formula; space group; case; method; remark; result
Zr₄CdAlC₂; P6̄m2; zinc-on-aluminum substitution (Zn_Al), -0.75% (0001) epitaxial strain, dopant fraction 1/4; PBE; -; average DOS within approximately ±0.4 eV of the Fermi level 0.591 states/eV per atom
W₄CrN₅; Amm2; oxygen-on-nitrogen substitution (O_N) (site 3 of 5), 20% O-doped; PBEsol; -; "average DOS within approximately ±0.4 eV of the Fermi level 0.523 states/eV per atom; spin polarisation of the electronic states near the Fermi level 13.73 %; total spin moment ms of the cell 2.67 Bohr magnetons"
AlB2-type ZrB₂; -; neutral nitrogen in an interstitial position (Nᵢ), calculated in a cell of 24 atoms; r2SCAN; -; average DOS within approximately ±0.4 eV of the Fermi level 0.162 states/eV per atom
InGaBi2; R3m; Se substituting for Bi (next to 3 Ga and 1 In), 12.5% Se; LAK; -; average DOS within approximately ±0.4 eV of the Fermi level 0.167 states/eV per atom
SrCu₂As₂; I4/mmm; neutral antisite arsenic on the copper sublattice (As_Cu), calculated in a cell of 25 atoms; LDA; -; average DOS within approximately ±0.4 eV of the Fermi level 0.316 states/eV per atom
ZrMoS₄; P6̄m2; -; optB88-vdW; doubtful: the average over energy may be far from the value at the Fermi level itself, and can even change the other way; average DOS within approximately ±0.4 eV of the Fermi level 0.184 states/eV per atom
Li₂AgP; P6₃/mmc; -; SCAN; -; average DOS within approximately ±0.4 eV of the Fermi level 0.053 states/eV per atom
Ta5B6; Cmmm; N substituting for B (site 3 of 3), 16.7% N; LDA; -; average DOS within approximately ±0.4 eV of the Fermi level 0.272 states/eV per atom